A neutral phosphorus antisite on the copper site (site 2 of 2) in Cu<sub>2</sub>Zr<sub>2</sub>GeSiP<sub>2</sub> [#115] (32-atom simulation cell, with respect to the elemental phases) was studied in r²SCAN, where its defect formation energy equals 3.2 eV.
A (10-10)-oriented surface of Hg<sub>2</sub>U [#191] (8.8 Å slab) was studied in HSE06, where its computed bandgap energy equals 0.0 eV.
A (010)-oriented surface of Zn<sub>2</sub>Cd<sub>3</sub>S<sub>3</sub>Te<sub>2</sub> [#8] (4.2 Å slab) was studied in PBEsol, where its computed E<sub>g</sub>^dir equals 2.248 eV.
Within PBEsol, a (110)-oriented surface of Ru<sub>3</sub>Sc<sub>4</sub>Si [#123] (6.9 Å slab) is found to have a surface energy σ of 2.0 J m⁻².
A neutral palladium vacancy in PdV<sub>2</sub> [#227] (24-site supercell, μ_V at the V-rich limit) was studied in HSE06 (remark: doubtful: it includes the strain energy of another functional's geometry), where its defect formation energy equals 4.0 eV.
Within PBEsol, a (110)-oriented surface of AgCaSr [#12] (12.1 Å slab) is found to have a DOS within ~0.2 eV of E<sub>F</sub> of 0.779 states/eV per atom.
Within MACE-MPA-0 (machine-learned potential), PdTi<sub>2</sub>Si<sub>2</sub> [#127] is found to have a G<sub>VRH</sub> of 70.59 GPa, a polycrystalline Young's modulus (Hill) of 182.5 GPa, an elastic stiffness coefficient c<sub>11</sub> of 217.4 GPa, an elastic stiffness coefficient c<sub>12</sub> of 86.14 GPa, an elastic stiffness coefficient c<sub>13</sub> of 126.2 GPa and an elastic stiffness coefficient c<sub>33</sub> of 211.4 GPa.
Within PBEsol+DMFT, AlCu<sub>3</sub>Ni<sub>4</sub> [#25] is found to have a largest long-lived d-shell local moment in the paramagnetic state of 0.168 μ_B and a largest instantaneous d-shell magnetic moment of 1.001 μ_B.
Within HSE06, a neutral nitrogen vacancy in ZnV<sub>2</sub>N [#166] (28 atoms/cell) is found to have a DOS within ~0.4 eV of E<sub>F</sub> of 0.400 states/eV per atom.
A substitutional platinum impurity at the palladium site (site 2 of 3) in Sn<sub>3</sub>GaPd<sub>4</sub>Y<sub>2</sub> [#21] (1 of 12 replaced) was studied in rev-vdW-DF2, where its DOS within ~0.4 eV of E<sub>F</sub> equals 0.522 states/eV per atom.
Within r²SCAN, PdCu<sub>7</sub>Sr<sub>8</sub> [#38] (near configuration) is found to have a shortest Pd–Pd distance of 2.705 Å.
The (010) surface of Au4Cu2Zn3 [C2/m] (5.7 Å film) was studied in HSE06, where its computed bandgap energy equals 0.0 eV.
Within LDA, a substitutional tin impurity at the gallium site in GaBPAs [#160] (-1.2% biaxial strain in the (0001) plane (indexed on the ordered cell), 1 in 7) (remark: doubtful: it includes the strain energy of another functional's geometry) is found to have a substitutional energy of 2.0 eV.
Within r²SCAN, a sheet of W<sub>2</sub>S<sub>2</sub>SeTe [#8] (N = 2 layers) (remark: doubtful) is found to have an electron affinity (EA) of 5.1 eV.
The (010) surface of Ti3MoSi4 [Cmc21] (9.9 Å film) was studied in MACE-MPA-0 (machine-learned potential), where its surface energy σ equals 2.4 J m⁻².
Within MACE-MPA-0 (machine-learned potential), V<sub>2</sub>AlTiC<sub>4</sub> [#12] (remark: without LO-TO splitting) is found to have a maximum zone-center phonon frequency (no LO-TO splitting) of 688 cm-1.